brandtite (Ca2Mn(AsO4)2·2H2O): theory against experiment

Density: calculated: r2SCAN+U+rVV10 3.67 g/cm³; r2SCAN+U 3.62 g/cm³ | experiment: 3.67 g/cm³ (brandtite)